Formula & Theory & Remark & Result \\
\hline
SiGe (100) contacted by Cr$_3$Ga & r2SCAN meta-GGA & - & interface energy 1.17 J/m² \\
Na$_{0.5}$Ag$_{0.5}$NbO$_3$–CaSn$_{0.5}$Ti$_{0.5}$O$_3$ heterointerface on SrTiO$_3$(001) & a dielectric-dependent hybrid+SOC & this method failed a lab check: barrier for electrons & electron barrier from the first layer into the second 1.647 eV \\